Calculated properties

r2SCAN meta-GGA predicts that KRh₄Ge₆ (potassium rhodium germanide) (space group I4̄2m, tetragonal) has a density of 7.51 g/cm³, an energy above competing phases of 87 meV/atom, a cohesive energy of 4.54 eV/atom and a states at Fermi level of 0.21 per eV per atom.
r2SCAN meta-GGA gives Gd2Te3 (space group P-4m2) an energy of formation of -1.62 eV/atom.